Simulation summary

Task: estimate the r2SCAN+rVV10 result for niobium oxide trifluoride (NbOF$_{3}$) [P$\bar{4}$2$_{1}$m, tetragonal].
Answer: formation energy -3.2 eV/atom

Q: What does r2SCAN meta-GGA give for Rb3PuF7 [Cm]?
A: The formation energy is -3.4 eV/atom.